Calculated properties

At the CCSD(T)//ωB97X-D3(BJ) level, Ge(O)H → GeH + O (gas phase) (remark: not checked against measurements) shows a BDE(0 K) of 4.57 eV.
According to r²SCAN+rVV10, N,N-dimethylaniline adsorbed on bare Mo(110) (1.12 nm² cell) has a closest approach of the molecule's C to any surface Mo atom of 2.20 Å, a closest approach of the molecule's N to any surface Mo atom of 2.35 Å, a largest relative increase in intramolecular C–C bond length on adsorption of 6 % and a net molecular charge in the adsorbed state (Bader partitioning) of -1.02 e.